Computed values

- TaNb₃Ir₅ [Imm2]: DFT (LDA) (remark: doubtful: it includes the strain energy of another functional's geometry) ΔH_mix relative to Ta₄Ir₅ (I4/mmm) and Nb₄Ir₅ (I4/mmm) 1.388 meV/atom